Simulation summary

SOCl2 on an otherwise clean Co(0001) surface, coverage 1.19 per nm², reacted: split into S (on Co), O (on Co) and 2 × Cl (on Co), 1 S-O and 2 S-Cl bonds opened / r2SCAN+rVV10 / shortest bond from adsorbate Cl to surface Co: 2.31 Å / shortest bond from adsorbate S to surface Co: 2.18 Å / shortest bond from adsorbate O to surface Co: 1.85 Å